compound  space group  case  functional  remark  result
beta-Ga2O3  C2/m  interstitial N, net spin 1 μB at charge 0 and 0 μB at charge -1, in a metastable form at charge 0  HSE06 + one-dimensional multiphonon theory  the carrier changes its orbital on the way; the host also self-traps holes; from an extrapolated curve; other routes probably dominate; near or past the s-wave limit, so it only shows fast capture; such values missed their lab check badly, and real capture can be far faster  hole-capture cross section of the -1 charge state at room temperature, direct multiphonon process 3.6e-16 cm²; hole-capture cross section of the -1 charge state at 150 K, direct multiphonon process 2.5e-16 cm²; hole-capture cross section of the -1 charge state at 450 K, direct multiphonon process 7.1e-16 cm²; direct multiphonon hole capture coefficient at room temperature for the defect in charge state -1 2.2e-09 cm³/s; Ea(σp) near 300 K, q = -1 before capture 0.03 eV
gas-phase reaction Ni(CO)3(OH2) → Ni(CO)2(OH2) + CO  -  -  a collision-limit estimate on ωB97M(2)//PBE0-D3(BJ)  not checked against measurements  log10 of the upper limit to the high-pressure-limit rate constant (s⁻¹) at 200 °C 3.2; log10 of the upper limit to the high-pressure-limit rate constant (s⁻¹) at 300 °C 5.7; log10 of the upper limit to the high-pressure-limit rate constant (s⁻¹) at 400 °C 7.5
amorphous In-Ga-Zn oxide (In:Ga:Zn = 2:1:2)  -  Ga atom (bonded to 4 O; 3.56 Å from the defect) (the higher in coupling of 2 such) at an O vacancy holding one H (charge +1; as H on metal; the missing O was bonded to 1 In and 2 Ga; nearest metals Ga at 2.1 Å, Ga at 2.4 Å, In at 2.7 Å, Zn at 3.2 Å and Zn at 3.2 Å)  LAK on r2SCAN geometries  such values missed their lab check; a learned potential made the glass; the sign means little, as η is near 1  ⁷¹Ga quadrupole coupling C_Q (eQV_zz/h) 16.8 MHz
clean (-111) face of HfO₂ in the monoclinic phase  -  surface Hf atom (bonded to 6 O, and to Cl of the adsorbate; 1.4 Å below the adsorbate-free surface's top heavy atom; one of 3 alike) beside intact adsorbed TiCl4, coverage 0.76 per nm²  PBEsol ΔSCF on r2SCAN+rVV10 geometries  its lab check passed, but had no case like this; its calibration, in a metal, may not carry over; less sure for a transition metal in a compound  Hf 4f7/2 binding energy (referenced to the vacuum level of the adsorbate-free surface, calibrated to one measured line) 21.36 eV
Cu  Fm-3m  Li substituting for Cu at the (111) coherent twin boundary  DFT-r2SCAN  -  Q_Bader(Li), site nearest the fault plane 0.84 e; distance between lithium and its closest atom, for Li on the site nearest the fault plane 2.541 angstrom; net atomic charge of Li from Bader analysis, far from the fault 0.84 e; nearest-neighbor distance of Li far from the fault 2.538 angstrom; V_rel (far from the fault) 0.4 Å^3
α-quartz SiO2  P3221  Al on Si's site next to Al on Si's site, charge -1, C1 symmetry, atom: the defect's Al, with 4 O as neighbours  DFT-r2SCAN  -  Einstein frequency along the stiffest axis (all other atoms fixed) 591 cm^-1; Einstein wavenumber along the intermediate principal axis (all other atoms fixed) 574 cm^-1; Einstein wavenumber along the softest principal axis (all other atoms fixed) 463 cm^-1
unsupported w-AlN(0001) film (P6_3mc, 6 cation layers)  -  2×2 cell, with 2 × (OH⁻ added on the positive face and H⁺ added on the negative face) per 33 Å² cell  r2SCAN+rVV10  not checked against measurements  polar displacement at the film center normalized to the bulk value (along the bulk polar direction) 84 %; absolute in-plane polar displacement of the cations with respect to the anions at mid-film 0.000 angstrom; surface-normal component of the polar displacement at mid-thickness (cations vs. anions, toward the positive face) 0.494 angstrom
gas-phase reaction GeCl3 → GeCl2 + Cl  -  -  ωB97M-V//PBE0-D3(BJ)  -  BDE at 298 K 186.0 kJ mol⁻¹; ΔG (298 K, 1 bar) 149 kJ mol⁻¹; ΔG (500 K, 1 bar) 123 kJ mol⁻¹; ΔG (700 K, 1 bar) 97 kJ mol⁻¹
gas-phase ion-pair formation e⁻ + GeMe3(OiPr) → GeMe3⁻ + OiPr⁺ (rearranged) + e⁻  -  -  r2SCAN-D4//ωB97X-D3(BJ)  not checked against measurements  thermochemical threshold Eth(0 K) 8.37 eV
monoclinic ZrO₂  -  Ga-for-Zr substitution (Ga_{Zr}), charge -1, no free-carrier scattering, 1e20 defects/cm³, averaged over directions  PBEsol (partly with r2SCAN force constants) + T-matrix and Boltzmann transport  the same calculation in r2SCAN missed its lab check on dopants that give free carriers; the host's anharmonic force constants fit less well than usual  phonon thermal conductivity at room temperature with the defect's mass mismatch but unchanged force constants 10.7 W/m-K
gas-phase EI fragmentation SeCl(NCO) + e⁻ → [Se(NCO)]⁺ + Cl + 2e⁻  -  -  B2GP-PLYP-D3(BJ)//ωB97X-D3(BJ)  not checked against measurements  thermochemical threshold Eth(0 K) 11.41 eV
gas-phase reaction MoOCl4 + Si(OH)(OSiH3)3 → MoO(OSi(OSiH3)3)Cl3 + HCl  -  second reactant: a molecular model of a lone silanol; surface modeled: silica  PW6B95-D3(BJ)//ωB97X-D3(BJ)  not checked against measurements  enthalpy of activation at 298 K (singlet pathway, from separated reactants) -2.2 kJ mol⁻¹